Calculated properties

## bare monoclinic HfO2(-111), surface Hf atom (bonded to 6 O, and to F of the adsorbate; 1.0 Å below the adsorbate-free surface's top heavy atom; one of 3 alike) beside reacted NF3 (split into NO (with O from the slab, with no bond to the surface) and 3 × F (on Hf)), coverage 0.76 per nm²
r2SCAN+rVV10 results
remark: other products may be lower
min. Hf-O bond distance: 2.12 Å
longest Hf–O bond: 2.27 Å
interatomic distance of the Hf-F bond (substrate to adsorbate): 2.03 Å